First-principles data

1. Ca2AuZn4Si3 [P-4m2]: r²SCAN density of states within about 0.4 eV of the Fermi energy 0.240 states/eV per atom
2. RuCo2Cu [P4/mmm]: DFT-LDA density of states within about 0.4 eV of the Fermi energy 1.438 states/eV per atom, spin polarisation near the Fermi level -31.62 %, largest atomic spin magnetic moment 1.628 μB
3. Zr2Rh25 [Immm], closely spaced impurity pair: r²SCAN minimum Zr–Zr separation 2.974 Å
4. Sc4C3 [I-43d], Ge substituting for C, 1 in 12: MACE-MPA-0 (machine-learned potential) energy of substitution 0.8 eV
5. Zr3Ga3Al, film with its surfaces parallel to the (100) planes, slab thickness of about 10 Å, surface indexed in the ordered cell: HSE density of states within about 0.2 eV of the Fermi energy 0.331 states/eV per atom
6. TaTi5In2 [I4/mmm]: r2SCAN+rVV10+SOC density of states within about 0.4 eV of the Fermi energy 1.169 states/eV per atom, ΔH_mix relative to Ti3In (P4/mmm) and Ta3In (P4/mmm) -44.49 meV atom⁻¹
7. TaO2I [Cmcm], two-dimensional crystal, 1-layer slab: DFT-LDA calculated electronic band gap 0.6 eV
8. Zr2B(11-20) slab [R3m], slab thickness = 4.8 Å: GGA-PBEsol (remark: doubtful: the cells may differ in a second way, such as a distortion that only some of them made, so their differences needn't come from the stated change) surface energy γ 2.2 J m⁻²